silicon-doped R3m InGaZnO4 with a dopant concentration of 1.4×10²¹ cm⁻³ (11.1% of the indium sites) (non-SOC calculation, crystal with distinct Ga and Zn layers, ordered array of charge-neutral dopants, undoped lattice constants from r2SCAN) was studied in HSE06 on r2SCAN geometries (remark: this method missed its lab check), where its height of the Fermi level above the valence band top equals 4.076 eV, its absorption-edge blueshift equals 1.093 eV, its m*_opt (electrons) equals 0.452 m0 and its unscreened plasma energy ħω_p equals 2.04 eV.
Within r²SCAN, InGaZnO4 (R3m) with Hf on 6.25% of the Ga sites (7.7×10²⁰ cm⁻³) (crystal with Ga and Zn in separate layers, periodic array of neutral dopants, at the undoped r2SCAN lattice, no spin-orbit coupling) (remark: the same calculation in HSE06 missed its lab check) is found to have a height of the Fermi level above the valence band top of 2.770 eV, an absorption-edge blueshift of 1.030 eV, a m*_opt (electrons) of 0.397 m0 and an unscreened plasma energy ħω_p of 1.63 eV.